Computed values

Task: estimate the r²SCAN + spin-orbit coupling result for conduction electrons in Ag₂BeSnSe₄ (I4̄2m, #121) (remark: The undoped crystal's own electrons and holes change the coefficient by 10 μV/K or more up to 10¹⁹ per cm³ at 600 K and up to 10¹⁹ at 900 K, and the second set's often at heavier doping and lower temperature too. Those values hang on the gap, and on giving electrons and holes the same relaxation time. r2SCAN usually makes a gap too narrow. HSE06 gives these bands a gap of 0.64 eV).
Answer: (S²σ/τ)_max at room temperature 4.8 ×10¹⁰ W/(m K² s), (S²σ/τ)_max at T = 600 K 15 ×10¹⁰ W/(m K² s) and (S²σ/τ)_max at T = 900 K 27 ×10¹⁰ W/(m K² s)

Q: What does r²SCAN + spin-orbit coupling give for free holes in Ca₂NbN₃ (C2/c, #15)?
A: The (S²σ/τ)_max at room temperature is 4.4 ×10¹⁰ W/(m K² s), the (S²σ/τ)_max at T = 600 K is 12 ×10¹⁰ W/(m K² s) and the (S²σ/τ)_max at T = 900 K is 21 ×10¹⁰ W/(m K² s).

Task: estimate the r²SCAN + spin-orbit coupling result for free holes in Ca₂(CO₃)F₂ (Pbcn, #60) (remark: The holes are so heavy that they may hop rather than move in bands, which the calculation assumes).
Answer: (S²σ/τ)_max at room temperature 3.5 ×10¹⁰ W/(m K² s), (S²σ/τ)_max at T = 600 K 2.3 ×10¹⁰ W/(m K² s) and (S²σ/τ)_max at T = 900 K 1.7 ×10¹⁰ W/(m K² s)

Q: What does r²SCAN + spin-orbit coupling give for free holes in Ti₃Sn₂O₁₀ (Cmm2, #35)?
A: The (S²σ/τ)_max at room temperature is 4.6 ×10¹⁰ W/(m K² s), the (S²σ/τ)_max at T = 600 K is 12 ×10¹⁰ W/(m K² s) and the (S²σ/τ)_max at T = 900 K is 18 ×10¹⁰ W/(m K² s).